DFT results

LDA run on Sc3ZrSb2 (P-4m2, tetragonal), neutral zirconium-on-antimony antisite (Zr(Sb)), 24-atom supercell, elemental reference states (remark: doubtful: it includes the strain energy of another functional's geometry) finished: E_f = 3.71 eV